Simulation summary

1. CoNiC2 (space group P4/mmm, tetragonal), in the CoNiB2 lattice: DFT (PBEsol) computed VBM–CBM gap 0.0 eV
2. Sr2Pd4As2SbP (space group P4mm): DFT (PBEsol) computed VBM–CBM gap 0.0 eV
3. SrPb2Zr3O9 (space group Amm2, orthorhombic), in the CaPb2Zr3O9 lattice: HSE06@PBE computed VBM–CBM gap 4.5 eV
4. zinc orthosilicate phase II: PBE+D3(BJ) computed VBM–CBM gap 2.7 eV; vs expt.: Zn2SiO4 (willemite, R-3): band gap 5.4 eV
5. In4TeSSe2, 2D form: PBE+D3(BJ) computed VBM–CBM gap 1.4 eV
6. MgZn2-type CaCd2: DFT (PBEsol) computed VBM–CBM gap 0.0 eV
7. Si2N2O (space group Cmc21), +1% uniaxial strain along [100]: DFT (PBE) computed VBM–CBM gap 4.8 eV
8. perovskite yttrium orthochromite: PBE0 (remark: not the ground state) computed VBM–CBM gap 4.8 eV
9. ZrSnPtSe6 (space group R3), +1.6% biaxial strain in the (0001) plane, other dimensions held: HSE06@PBE computed VBM–CBM gap 1.0 eV
10. orthorhombic tridymite (silicon(IV) oxide) (space group C222_1, orthorhombic), (001)-plane biaxial strain: +2.4%, cell clamped out of plane: DFT (PBEsol) computed VBM–CBM gap 5.5 eV; vs expt.: unstrained SiO2 (quartz, P3121): band gap 9.0 eV (approximate)
11. red copper oxide (Cu2O) (space group R-3m, rhombohedral): DFT (PBEsol) computed VBM–CBM gap 1.1 eV; vs expt.: Cu2O (phase not stated): band gap 2.17 eV (cubic)
12. ordered Ge0.625Si0.375 (space group P3m1, trigonal): GW (G₀W₀@PBE) (remark: doubtful: the step to a band edge, which was taken from another method's bands, may not hold here) computed VBM–CBM gap 0.8 eV
13. YSc2N3 (space group C2/m, monoclinic), +0.5% equibiaxial strain in (001): DFT (r2SCAN) computed VBM–CBM gap 0.4 eV
14. TiNbO4 (space group Cmmm, orthorhombic): MS2 computed VBM–CBM gap 0.0 eV
15. Ca2SnTeO6 (space group C2/m, monoclinic), +1.5% equibiaxial strain in (001): PBE+D3 computed VBM–CBM gap 1.2 eV
16. Mo3SnS5Se3 (space group P3m1, trigonal), ε_[11-20] = -2%, uniaxial: HSE06@PBE computed VBM–CBM gap 0.7 eV
17. LaScAl2O6 (space group R32, rhombohedral): TPSS computed VBM–CBM gap 3.9 eV
18. ordered YCl1.5Br1.5 (space group Pm, monoclinic): hybrid DFT (HSE06) computed VBM–CBM gap 4.5 eV
19. molybdenum(IV) oxide (MoO2) (space group Pnnm, orthorhombic), in the MnO2 lattice: HSE03 computed VBM–CBM gap 0.0 eV
20. BiSbSe3, 2D form, uniaxially strained by -1% along a shortest lattice vector: HSE06@PBE computed VBM–CBM gap 1.1 eV
21. La2YLuO6 (space group P3m1, trigonal), -2.25% equibiaxial strain in (0001): B3LYP computed VBM–CBM gap 6.1 eV
22. TaVN2 (space group P-6m2, hexagonal), P = 12 GPa: DFT (LDA) computed VBM–CBM gap 0.0 eV
23. ordered Sc0.75Al0.25N (space group Pm, monoclinic), ε_[100] = +1%, uniaxial: DFT (PBE) computed VBM–CBM gap 1.2 eV
24. LiAlO2 (space group P41212): DFT (PBEsol) computed VBM–CBM gap 4.6 eV